Computed values

Formula  Symmetry  Theory  Formation energy [eV/atom]
MgV5Ru6  Immm  DFT (PBEsol)  -0.25
ordered Zr0.5Ti0.5Pd3  P63/mmc, No. 194  SevenNet-l3i5 (machine-learned potential)  -0.72